{"formula": "Ag1 W6", "sg": "R-3, rhombohedral", "xc": "DFT-PBEsol", "ΔHf [eV/atom]": 0.27}
{"formula": "O8 Ti1 Zr5", "sg": "Cmmm, orthorhombic", "xc": "DFT-PBEsol", "ΔHf [eV/atom]": -2.95}
{"formula": "Al2 Ga2 In1 P3 Sb2", "sg": "C2, monoclinic", "xc": "DFT-r2SCAN", "ΔHf [eV/atom]": -0.37}
{"formula": "La2 O6 Sn1 Sr1", "sg": "P21/c, monoclinic", "xc": "DFT (LDA)", "remark": "doubtful: it includes the strain energy of another functional's geometry", "ΔHf [eV/atom]": -3.08}
{"formula": "Ir5 Ru4 V4", "sg": "I4/m, tetragonal", "xc": "DFT-HSE06", "remark": "doubtful: it includes the strain energy of another functional's geometry", "ΔHf [eV/atom]": -0.39}
{"formula": "Hf3 Ir4 Sb4 Zr1", "sg": "P-42m, tetragonal", "xc": "DFT (LDA)", "ΔHf [eV/atom]": -0.66}
{"formula": "As1 Li2 Se4 Tl1", "sg": "I-42m, tetragonal", "xc": "DFT-PBEsol", "ΔHf [eV/atom]": -0.55}
{"formula": "C4 Mo1 Ti3", "sg": "I4/mmm, tetragonal", "xc": "DFT-r2SCAN", "ΔHf [eV/atom]": -0.84}
{"formula": "Pd1 Te4 V1", "sg": "Cm, monoclinic", "xc": "optB86b-vdW", "remark": "doubtful: it includes the strain energy of another functional's geometry", "ΔHf [eV/atom]": -0.26}
{"formula": "Co1 Ni5 Ru6 Ti2 W2", "sg": "I-42m, tetragonal", "xc": "DFT-r2SCAN", "ΔHf [eV/atom]": -0.19}
{"formula": "Al2 O1 Sc6", "sg": "Fm-3m, cubic", "xc": "optPBE-vdW", "remark": "doubtful: it includes the strain energy of another functional's geometry", "ΔHf [eV/atom]": -0.96}
{"formula": "Ca2 Sc3 Se6", "sg": "C2/m, monoclinic", "xc": "SG4", "ΔHf [eV/atom]": -1.81}
{"formula": "La2PdPtGa4Al8", "sg": "I4/mmm", "xc": "PBEsol+SOC", "ΔHf [eV/atom]": -0.67}
{"formula": "Ba3 O6 V1", "sg": "Cmc21, orthorhombic", "xc": "r2SCAN+D3(BJ)", "ΔHf [eV/atom]": -2.83}
{"formula": "Al3 In1 La4 Se8", "sg": "Cm, monoclinic", "xc": "PET-OMat-S (machine-learned potential)", "ΔHf [eV/atom]": -1.37}
{"formula": "In1 S3 Sc1", "sg": "P21/m, monoclinic", "case": "freestanding sheet, 1 layer", "xc": "r2SCAN+D3(BJ)", "ΔHf [eV/atom]": -1.46}